DFT results

Crystal & Case & Functional & Remark & log10(k$_{des}$/s⁻¹) at 200 °C & log10(k$_{des}$/s⁻¹) at 300 °C & log10(k$_{des}$/s⁻¹) at 400 °C \\
\hline
NO adsorbed on the Si-terminated HfSi(210) surface (b < c < a) & - & detailed balance with unit sticking on optB88-vdW//rev-vdW-DF2 & the same calculation in rev-vdW-DF2 missed its lab check on binding energies & -18.3 & -12.2 & -7.8 \\
Ru(acac)2(CO)2 adsorbed on Al/Ru-terminated RuAl(110) & acac: acetylacetonate & detailed balance with unit sticking on optB88-vdW//rev-vdW-DF2 & the same calculation in rev-vdW-DF2 missed its lab check on binding energies & -10.6 & -4.9 & -0.9 \\
O2 adsorbed on Ir(100) & - & detailed balance with unit sticking on rev-vdW-DF2 & this method missed its lab check on binding energies & -4.0 & -0.4 & 2.1 \\
Al(Me-amd)(C2H5)2 adsorbed on Al/Cu-terminated θ-CuAl2(101) & Me-amd: N,N'-dimethylacetamidinate & detailed balance with unit sticking on optB88-vdW//rev-vdW-DF2 & the same calculation in rev-vdW-DF2 missed its lab check on binding energies & 3.8 & 6.6 & 8.5 \\
AlHBr2 adsorbed on Al-terminated D023-ZrAl3(110) & - & detailed balance with unit sticking on r2SCAN+rVV10//rev-vdW-DF2 & the same calculation in rev-vdW-DF2 missed its lab check on binding energies & -9.0 & -4.5 & -1.3 \\
Al(N(CH3)2)2(EtCp) adsorbed on Al-terminated NiAl(100) & - & detailed balance with unit sticking on rev-vdW-DF2 & this method missed its lab check on binding energies; an adsorbate's ring lies on the surface, and has nearly left its metal; some starts fell apart, so it may be short-lived & -22.4 & -14.5 & -8.9 \\
CH$_3$CH$_2$CH$_2$N(CH$_3$)CH$_3$(ads) on Ni$_2$Al$_3$(10$\bar{1}$1) with Al termination & - & detailed balance with unit sticking on rev-vdW-DF2 & this method missed its lab check on binding energies & 6.5 & 8.3 & 9.6 \\
Cu(dmap)2 adsorbed on Al/Cu-terminated η2-CuAl(001) (axes b < c < a) & dmap: 1-dimethylamino-2-propoxide & detailed balance with unit sticking on r2SCAN+rVV10//rev-vdW-DF2 & the same calculation in rev-vdW-DF2 missed its lab check on binding energies & -35.0 & -25.5 & -18.9 \\